Ti$_{2}$AgPdGa$_{2}$ [No. 187] (at 12 GPa) was studied in DFT (r2SCAN), where its volume per atom equals 14.5 Å³/atom.
Within DFT (PBEsol), RbLi2Bi [Pmmn] is found to have a volume per atom of 30.3 Å³/atom.